Simulation summary

## Si7C3Ge4 in #160
r2SCAN results
remark: doubtful: it includes the strain energy of another functional's geometry
enthalpy of formation: 0.39 eV/atom

## ordered CoGe0.5Si0.5 in #4, (001) face, slab thickness = 4.6 Å
PBE results
surface energy σ: 1.77 J/m^2

## GeSe, atomically thin sheet
PW91 results
ionisation energy: 4.51 eV

## Co2Al3 in #12, substitutional Fe impurity at the Co site (Fe(Co)), with 25% iron
PBEsol results
density of states within about 0.4 eV of the Fermi energy: 0.615 states/eV per atom

## L12-ordered Au3Cu, (111) face, slab thickness = 9.2 Å
PBEsol results
remark: doubtful
work function Φ: 5.18 eV

## ordered Ga0.5Al0.5P, (11-20) surface slab, around 8 Å thick, {110} surface in the parent cubic setting, substitutional Sb on the outermost P sites
PBE results
E_vac − E_CBM: 4.05 eV

## Ga3AlN3P in #8, (010) face, slab thickness = 8.3 Å
r2SCAN results
nearest-neighbor distance averaged over all atoms: 1.942 Å
film thickness t from the outermost nuclear positions: 7.979 Å
shortest interatomic distance: 1.817 Å

## In2GaP3 in #156, (11-20) face, slab thickness = 8.1 Å
HSE06@PBE results
computed min. direct gap: 2.170 eV